cubic SrHfO3; PBEsol; theoretical density: 7.536 g/cm3; mean nearest-neighbor separation: 2.223 Å; a-axis lattice constant: 4.106 Å; mean Hf-site bond distance (CN = 6): 2.053 Å; vs expt.: a = 4.08 Å (E2_1 (perovskite type), listed as cubic, diffraction); SrHfO3 (orthorhombic perovskite, Pnma): density 7.6 g/cm³